DFT results

Calculations on Ge₀.₃₇As₀.₂₈Te₀.₀₅S₀.₃ glass with r2SCAN with HSE06's shift (remark: a learned potential made the glass; this method failed a lab check: Tauc gap, between like materials) yield a theoretical E_Tauc of 0.807 eV.